DFT results

| Crystal | Case | Functional | Remark | First moment of the minority-spin Re d-derived conduction-band level, measured from the VBM [eV] | Bottom of the minority-spin rhenium d level in the conduction band above the valence band edge [eV] | Maximum energy of the minority-spin Re d level within the conduction band above the VBM [eV] | Occupancy f of the Re-d level in the CB (minority spin) [%] | Fraction of the minority-spin Re d conduction-band state localized on Re [%] |
|---|---|---|---|---|---|---|---|---|
| InGaZnO4 in the R3m structure with 11.1% Re occupancy of the Ga positions (dopant density 1.4×10²¹ cm⁻³) | host crystal with unmixed Ga and Zn layers at its undoped r2SCAN lattice constants, regularly spaced neutral dopants on sites with mirror symmetry only, without spin-orbit effects | LAK on r2SCAN geometries | not checked against measurements; another form is close in energy, and other methods may prefer it | 4.52 | 4.10 | 4.89 | 0.0 | 65 |